ordered Sn$_{0.3}$Si$_{0.7}$ (space group I$\bar{4}$m2, #119) (in the unit cell of Ge$_{3}$Si$_{7}$) was studied in MACE-MPA-0 (machine-learned potential) (remark: without LO-TO splitting), where its ω$_{max}$(Γ) equals 521 cm^-1.

AuCdCuZn (space group F-43m) was studied in MS2, where its atomic volume equals 15.2 Å³/atom.

ordered La$_{2}$Te$_{1.5}$Se$_{0.5}$S (space group Pm, #6) was studied in rVV10 (remark: doubtful), where its average electron effective mass equals 0.57 m0.

MgCu$_{2}$VTe$_{4}$ (space group I$\bar{4}$2m, #121) (in the unit cell of MgCu$_{2}$SnTe$_{4}$) was studied in r2SCAN meta-GGA (remark: without LO-TO splitting), where its ω$_{max}$(Γ) equals 254 cm^-1.

Within HSE06 hybrid DFT, Ruddlesden-Popper Sr3Fe2O6 (space group I4/mmm) (remark: not the ground state) is found to have an atomic volume of 13.9 Å³/atom.

Within r2SCAN meta-GGA, lanthanum lutetium oxide (space group Pnma, #62) (ε$_{biax}$ = +1% in the (001) plane) is found to have a wavenumber of the lowest-lying optical phonon at the Brillouin zone centre (negative if imaginary) of 76.61 cm^-1, an average electronic part of the relative permittivity of 4.345 and a directionally averaged long-wavelength refractive index of 2.084.

ZnNbF$_{6}$ (space group P312, #149) (under 5 GPa) was studied in r2SCAN meta-GGA (remark: without LO-TO splitting), where its ω$_{max}$(Γ) equals 635 cm^-1.

Within PBEsol+D3(BJ), LiBeP (space group R$\bar{3}$m, #166) is found to have an elastic-constant Debye temperature T$_{D}$ of 749.3 K.

Ge$_{9}$C (space group R3m, #160) (+1.6% [0001] uniaxial strain) was studied in OFR2, where its density of states within about 0.2 eV of the Fermi energy equals 0.073 states/eV per atom.

Within HSE06 hybrid DFT, CaLaRh$_{2}$ (space group P4/mmm, #123) (remark: doubtful: it includes the strain energy of another functional's geometry) is found to have a formation enthalpy of -0.62 eV per atom.

Cr$_{2}$CP$_{2}$ (space group R$\bar{3}$m, #166) was studied in r2SCAN+D3(BJ), where its formation enthalpy equals -0.03 eV per atom.

AgCu$_{2}$Sn$_{2}$ (space group P$\bar{6}$m2, #187) was studied in r2SCAN meta-GGA, where its formation enthalpy equals 0.28 eV per atom.

FePbF$_{6}$ (space group R$\bar{3}$, #148) (in the unit cell of FeSnF$_{6}$) was studied in r2SCAN meta-GGA, where its net magnetization equals 0.51 μB per atom.

Within vdW-DF3-opt1, ZnSc$_{2}$ZrN$_{4}$ (space group I$\bar{4}$, #82) is found to have an atomic volume of 13.9 Å³/atom.

Within PET-MAD-S 1.6 (machine-learned potential), Sc$_{2}$Ru$_{3}$Sn (space group Cmmm, #65) is found to have a formation enthalpy of -0.55 eV per atom.

Ba2In (space group I4/mcm) was studied in r2SCAN meta-GGA, where its wavenumber of the lowest-lying optical phonon at the Brillouin zone centre (negative if imaginary) equals -54.67 cm^-1.